Simulation summary

formula, symmetry, theory, remark, highest Γ-point phonon frequency [1/cm]
Tm2ZrO5, C2/m, r2SCAN0, without LO-TO splitting, 822